DFT results

Formula; Symmetry; Case; Functional; Remark; Result; observed
BaAg2In2; P4/nmm; (100) surface, 4.8 Å film; r²SCAN; doubtful: the cells may differ in a second way, such as a distortion that only some of them made, so their differences needn't come from the stated change; work function 3.49 eV; -
Cs2O13V5; I4mm; neutral vacant O site (Va_{O}) (site 4 of 4), supercell of 40 atoms; HISS; -; "calculated gap between filled and empty levels 2.941 eV; net spin moment of the cell 2 μB; largest spin moment on one atom 0.757 μB"; -
KAl2NbO6; C2/c; -; GGA-PBEsol; -; "calculated widest gap near the Fermi level 4.134 eV; calculated gap between filled and empty levels 4.134 eV"; -
cadmium titanium oxide; Pmc2_1; substitutional In on the Ti site (InTi), 1-in-8 replacement; LDA; doubtful: the moment doesn't fit the electron count, so bands are partly filled on this k-mesh; "calculated widest gap near the Fermi level 2.296 eV; calculated gap between filled and empty levels 0.000 eV"; undoped CdTiO3 (phase not stated): band gap = 2.8 eV
AlCrF6; R-3; (11-20) slab, slab thickness = 12.4 Å; r²SCAN; -; electron affinity 6.21 eV; -
AlCu2Ti; Fm-3m; -; GGA-PBEsol; -; density of states within about 0.4 eV of the Fermi level 0.443 states/eV per atom; -
Ag3RhPt5; Fmm2; -; r²SCAN; -; volume 15.7 Å³ per atom; -
BiCl6CoTl; P312; (11-20) slab, slab thickness = 10.0 Å; r²SCAN+rVV10; -; largest spin moment on one atom 2.642 μB; -
CNTi6; P-31c; neutral vacant Ti site (VTi), supercell of 48 atoms; r²SCAN+rVV10; -; density of states within about 0.4 eV of the Fermi level 0.857 states/eV per atom; -
CrMo2O6V; R3; substitutional Nb on the Cr site (Nb_{Cr}), 1-in-4 replacement; r²SCAN; doubtful: the moment doesn't fit the electron count, so bands are partly filled on this k-mesh; "net spin moment of the cell 2.003 μB; largest spin moment on one atom 2.108 μB"; -
Ru2RhAl3; P-3m1; (10-10) surface, 14.6 Å film; WC; -; density of states within about 0.2 eV of the Fermi level 0.658 states/eV per atom; -
Ti6MoWSi8; Cmmm; -; TM; doubtful: it includes the strain energy of another functional's geometry; energy of mixing from Ti3MoSi4 and Ti3WSi4 in the Pmmm structure -0.397 meV/atom; -